EAM (force field) run on Ag1 Co1 Ta2 (Pmm2) (remark: doubtful: it relaxed to a cell whose proportions differ from the given one's by over 8%) finished: atomic volume = 16 Å³ per atom
WC run on Cd1 Mg1 Te6 Zn4 (P3m1) finished: atomic volume = 31 Å³ per atom
MACE-MPA-0 (machine-learned potential) run on ordered Hf0.5Zr0.25Ti0.25O2 (C2/m), (001) in-plane biaxial strain of +1% finished: atomic volume = 12 Å³ per atom
N12 run on Al1 Sc6 Zn5 (Cmmm) finished: atomic volume = 18 Å³ per atom
SevenNet-l3i5 (machine-learned potential) run on Al2 Co2 Ir1 Mn2 Pd1 (Imma) finished: atomic volume = 13 Å³ per atom
hybrid DFT (HSE06) run on Ag1 Cu3 S8 Si2 Zn2 (C2) finished: atomic volume = 19 Å³ per atom
BEEF-vdW run on Ag1 Au1 Cu2 (I-4m2) finished: atomic volume = 16 Å³ per atom
DFT-PBEsol run on As3 Hf1 Ni4 P1 Ti1 Zr1 (Pm), (001) in-plane biaxial strain of +2% finished: atomic volume = 15 Å³ per atom
PET-OMat-S (machine-learned potential) run on Au3Ga (Pnma) finished: atomic volume = 18 Å³ per atom
hybrid DFT (HSE06) run on Co1 Mo1 Ta1 (I4mm) (remark: doubtful) finished: atomic volume = 15 Å³ per atom
hybrid DFT (HSE06) run on BaIrGe (P4/nmm) finished: atomic volume = 29 Å³ per atom
MACE-MPA-0 (machine-learned potential) run on Ag3BiO4 (P-43m) finished: atomic volume = 18 Å³ per atom